DFT results

| formula | symmetry | case | theory | remark | result |
|---|---|---|---|---|---|
| wurtzite GaN | P63mc | interstitial Rh, net spin 1 μB at charge +2 and 2 μB at charge +1 | r2SCAN | such barriers missed their lab check, and real ones can be far lower | classical capture barrier from the configuration-coordinate curves (electron capture at charge +2) 0.15 eV; Marcus capture barrier (electron capture at charge +2) 0.14 eV; Marcus capture barrier (hole capture at charge +1) 0.02 eV |
| diamond cubic Si | Fd-3m | Ge on Si's site next to interstitial C, charge 0, Cs symmetry | RPBE at r2SCAN's lattice | - | bond length C-Si (the shortest at the defect, 64-site cell, one k-point) 1.750 Å |
| Cu2TlSe2 | I4/mmm | cell and coordinates from the r²SCAN meta-GGA | r2SCAN+SOC + Boltzmann transport with a constant relaxation time | the same calculation in r2SCAN missed its lab check on Hall coefficients for a constant mean free path; so anisotropic that a polycrystal's value can lie far from the mean | ordinary weak-field Hall coefficient at 295 K (negative if electron-like) (field along a) 0.517 ×10⁻¹⁰ m³/C; ordinary weak-field Hall coefficient at 295 K (negative if electron-like) (field along c) 1.92 ×10⁻¹⁰ m³/C; ordinary weak-field Hall coefficient at 295 K (negative if electron-like) (averaged over directions) 0.984 ×10⁻¹⁰ m³/C |
| amorphous Ga2O3 | - | O atom (neighbours Ga at 1.83 Å (which has 4 O), Ga at 1.88 Å (4 O), Ga at 2.01 Å (5 O)), defect-free, quenched sample 4, 1 eV broadening, energy scale calibrated to ZnO's measured peak | LAK with a full core hole on r2SCAN geometries | not checked against measurements; a learned potential made the glass | peak cross-section of the O K-edge absorption (1st of 3 peaks) 1.50 Mb; peak cross-section of the O K-edge absorption (2nd of 3 peaks) 0.82 Mb; peak cross-section of the O K-edge absorption (3rd of 3 peaks) 0.54 Mb |
| silanol-terminated SiO2 (α-cristobalite, (101) face) with 4.9 single ≡Si–OH sites per nm² | - | C atom (in C9H16HfN2; bonded to 2 H and N) of the adsorbed product of the step O-Hf(C5H5)(NMe2)2* + H → O-Hf(C5H5)(NMe2)(NMeCH2)* + H2 (earlier: HfCp(NMe2)3 binds at O-H and loses NMe2 as HNMe2), surface concentration Γ = 0.61 nm⁻² | PBEsol ΔSCF on r2SCAN+rVV10 geometries | its lab check passed, but had no case like this; the product may have lower forms; about the mean of a spin-split line | core-level C 1s binding energy (from the vacuum level of the adsorbate-free surface, calibrated to one measured line) 290.01 eV |
| near-interfacial V_O defect with one N atom added, a-HfO2 on a-InGa3Zn2O8 | - | 0.1 Å deep in a-HfO2, measured from interface 2 | HISS | one site in one model; shallow levels aren't counted; includes a wider rearrangement of the stack; its depth differs with its charge | stable charge with the Fermi level at the VBM of amorphous InGa3Zn2O8 4 e; stable charge with the Fermi level at the CBM of amorphous InGa3Zn2O8 -1 e |
| N on O's site in amorphous In-Ga-Zn oxide (In:Ga:Zn = 4:1:1) | - | Fermi level at the conduction band minimum, against ½N2 and ½O2 | r2SCAN | a learned potential made the glass; not checked against measurements, and a related check on crystals missed | standard deviation over sites of the formation energy (charge +1) 0.36 eV; standard deviation over sites of the formation energy (charge -1) 0.22 eV |
| thermal ALD Ir on Ir(111) (precursor Ir(EtCp)(CO)2, reactant gas O2) | - | doses: 10 Pa for 2 s then 100 Pa for 10 s, with 5 s purges | a mean-field microkinetic model on RPBE//rev-vdW-DF2 (worse than guessing on published processes) | this model missed its lab check; the precursor already loosens a ligand as it lands; the model has no sink for the precursor's carbon, so any that stays limits growth; etching, with solid C favoured; that may be false, as this functional puts deposition too far uphill; etching may be this functional's error | net Ir growth per cycle (100 °C) -40 atoms/nm²; net Ir growth per cycle (200 °C) -1300 atoms/nm²; net Ir growth per cycle (300 °C) -12000 atoms/nm² |
| bare RuAl (110) substrate | - | surface Al atom (bonded to 6 Ru and 3 Al, and to Cl of the adsorbate; level with the adsorbate-free surface's top heavy atom; one of 2 alike) beside reacted GeCl4 (split into ClGe (on Ru) and 3 × Cl (on Al and Ru)), surface concentration Γ = 1.00 nm⁻² | r2SCAN ΔSCF on r2SCAN+rVV10 geometries | its lab check passed, but had no case like this; its calibration, in a metal, may not carry over; other products may be lower | core-level Al 2p3/2 binding energy (from the Fermi level, calibrated to one measured line) 72.33 eV |
| added Ir atom in a-SiN:H (H content 20 at.%) | - | in the -1 charge state, mean over the most stable site of each cell | r2SCAN | the glass is a bond-switching model | Bader charge of Ir -0.86 e; net spin moment 0 μB |
| P on Se's site in free-standing monolayer InSe | - | - | r2SCAN+rVV10+SOC | such values missed their lab check | transition level above valence band (+1/0) 0.31 eV; transition level below conduction band (+1/0) 1.74 eV; transition level relative to the vacuum level (+1/0) -5.93 eV; transition level above valence band (0/-1) 0.94 eV; transition level below conduction band (0/-1) 1.11 eV; transition level relative to the vacuum level (0/-1) -5.30 eV |
| copper dialuminide | I4/mcm | unsupported (110) film with a thickness of 0.57 nm, made, 5 atomic planes, both surfaces truncated at the Al plane 1.35 Å above the next Al plane, ordered array of 4.9 N adatoms per nm² on the upper surface, current in the [1-1-1] direction at 300 K | RPBE on rescaled r2SCAN geometries | not checked against measurements | ballistic conductance per width 5.66 G₀/nm; ballistic conductance per cross-sectional area 0.761 ×10¹⁵ S/m²; ratio to the bulk's ballistic conductance per area 0.784; ratio to the bulk's conductivity (at the same constant relaxation time) 0.458; ratio to the clean film's ballistic conductance (along the same crystal direction) 0.727 |